ZrHf₂S₆ (P-3m1, #164), As substituting for S (As_S) (site 1 of 3), 1 in every 24 substituted
functional: PBE0
remark: doubtful: a missing or small moment may come from starting with too little spin, or none
calculated widest gap near the Fermi level: 0.981 eV
calculated gap between filled and empty levels: 0.000 eV
net spin moment of the cell: 0.000 μB
largest spin moment on one atom: 0.000 μB

Ge₂SeTe (Cm, #8), (010) face, 8.1 Å slab
functional: WC
ionization potential: 4.92 eV

Ga₂TeS (P-6m2, #187)
functional: PET-OMat-S+D3(BJ) (machine-learned potential)
shear modulus (Hill average): 20.14 GPa
Young's modulus (Hill average): 48.42 GPa
elastic constant C11: 82.46 GPa
elastic constant C12: 20.62 GPa
elastic constant C13: 4.49 GPa
elastic constant C33: 40.24 GPa

WNbSSe₃ (P3m1, #156), As substituting for S (As_S), 1 in every 4 substituted
functional: GFN1-xTB (tight binding)
density of states within about 0.4 eV of the Fermi level: 0.641 states/eV per atom

cubic perovskite PbCsCl₃
functional: PBE0
calculated band gap: 3.47 eV

Fe3Co (Cmmm), (010) surface, 5.9 Å film
functional: PBE
net moment: 2.40 μB per atom

Al3Ge (P63/mmc)
functional: PBE
volume: 17.3 Å³ per atom

orthorhombic MgSiN₂ (Pna2₁, #33), (010) face, 16.2 Å slab
functional: PBE
electron affinity: 2.48 eV

ZnSnO3 (R32), Ag substituting for Zn, 12.5% Ag
functional: PBE
net spin moment of the cell: 1 μB
largest spin moment on one atom: 0.402 μB

beta-Ga₂O₃, (100) face, 12.1 Å slab
functional: HSE06@PBE
calculated band gap: 3.65 eV
measured: bulk Ga2O3 (β, C2/m): optical gap 4.7 eV (single crystal, (100) face, UV transmission)

K3ZnHg2Sb3 (R32)
functional: PET-OMat-S (machine-learned potential)
transverse speed of sound in a polycrystal: 1.595 km/s
elastic Debye temperature: 160.5 K

NiCoBaAs₂ (I-4m2, #119), (100) face, 4.0 Å slab
functional: PBEsol
surface energy: 0.91 J/m²